DFT results

Q: What does HSE06, with r²SCAN's spin-orbit correction give for CaBiSe2Br (space group C2/m)?
A: The calculated bandgap of the photodiode absorber is 1.78 eV.